DFT results

Task: estimate the r2SCAN result for TaN (P-6m2) (WC-type structure, in uniaxial strain normal to (0001), lateral lattice held) (remark: past the first instability in r2SCAN).
Answer: Ta-N bond length (most elongated bond of this type) under a tensile strain of 15% 2.372 Å, Ta-N bond length (most elongated bond of this type) under a tensile strain of 18% 2.402 Å, Ta-N bond length (most elongated bond of this type) under a tensile strain of 21% 2.433 Å, Ta-N bond length (most elongated bond of this type) under a tensile strain of 24% 2.464 Å, Ta-N bond length (most elongated bond of this type) under a tensile strain of 27% 2.496 Å and Ta-N bond length (most elongated bond of this type) under a tensile strain of 30% 2.528 Å